Computed values

Crystal  Space group  System  Method  Remark  Result
Ca2BiNbO6  Amm2  -  GGA-PBEsol  doubtful  direction-averaged hole mass mh (harmonic mean) 1.626 m₀
HgCdZn2O4  P3m1  -  GGA-PBE  -  heat of formation -1.0 eV/atom
CsMnP  P4/nmm, No. 129  ferromagnetic order  LDA  -  magnetic moment 0.5 μ_B/atom
CaH12O6Cl2  P321, No. 150  -  HSE  -  calculated band gap 6.7 eV
Na2CO3  C2/m  +1% uniaxial strain along [001]  GGA-PBEsol  -  energy relative to the unstrained structure 0.081 meV per atom; applied uniaxial stress (σ > 0 for tension) 0.477 GPa
SnSiGe2  P-4m2, No. 115  +1.2% strain applied along the [001] axis  GGA-PBEsol  -  lowest optical phonon frequency at Γ (imaginary shown as negative) 43.36 cm^-1
Co2PdNi  P-6m2, No. 187  -  MACE-MPA-0 (machine-learned potential)  -  GH 93.97 GPa; Young's modulus (Voigt–Reuss–Hill average) 244.4 GPa; c11 338.5 GPa; c12 161.6 GPa; c13 116.7 GPa; c33 371.7 GPa
GaNbC2  P6_3mc, No. 186  -  GGA-PBEsol  doubtful: the gap is so narrow that the bands may be inverted  direction-averaged hole mass mh (harmonic mean) 0.705 m₀
delafossite LaCuO2  -  ε_biax = +1.5% in the (0001) plane, all other strains zero  GGA-PBE  -  mean distance to the closest neighbouring atom 1.988 Å; shortest O nearest-neighbour distance 1.823 Å; longest O bond length in the first coordination shell 1.823 Å
KNaNb2O6 (potassium sodium niobate)  R3, No. 146  -  SevenNet-0 (machine-learned potential)  without LO-TO splitting  highest-frequency Γ mode without LO–TO splitting 877 cm^-1
AlBNAs  Pmm2, No. 25  -  LDA  -  heat of formation -0.5 eV/atom
Sn4Hg2Se3Te3  P2/m, No. 10  P = 4 GPa  r²SCAN  -  density of electronic states g(E) within roughly 0.4 eV on either side of the Fermi level 0.319 states/eV per atom